Calculated properties

Within DFT-r2SCAN, Bi3SeS3 [P21/m] is found to have a frequency of the lowest Γ-point optical mode (negative values denote imaginary frequencies) of 25.46 1/cm.